Q: What does r2SCAN give for YSc2S4 in C2/m?
A: The mean surface energy of the equilibrium shape is 0.57 J/m², the share of the equilibrium shape on its main form of face is 59 %, the flatness of the equilibrium shape is 1.151, the elongation of the equilibrium shape is 1.01, the sphericity of the equilibrium shape is 0.84 and the formation energy of a 5 nm particle is -2.163 eV per atom.

Task: estimate the r2SCAN result for rocksalt-derived NbMg2N3 in C2/m.
Answer: mean surface energy of the equilibrium shape 1.172 J/m², share of the equilibrium shape on its main form of face 66 %, flatness of the equilibrium shape 1.01, elongation of the equilibrium shape 1, sphericity of the equilibrium shape 0.81 and formation energy of a 5 nm particle -1.111 eV per atom

Task: estimate the r2SCAN result for Fe5Zn3 in Cmmm.
Answer: mean surface energy of the equilibrium shape 1.236 J/m², share of the equilibrium shape on its main form of face 51 %, flatness of the equilibrium shape 2.11, elongation of the equilibrium shape 1.01, sphericity of the equilibrium shape 0.82 and formation energy of a 5 nm particle 0.157 eV per atom

Q: What does r2SCAN give for Ni4CuLa5Sr5O20 in P1 (face: (1 1 3))?
A: The mean surface energy of the equilibrium shape is 1.13 J/m², the share of the equilibrium shape on its main form of face is 36 %, the flatness of the equilibrium shape is 1.321, the elongation of the equilibrium shape is 1.01, the sphericity of the equilibrium shape is 0.90 and the formation energy of a 5 nm particle is -2.508 eV per atom.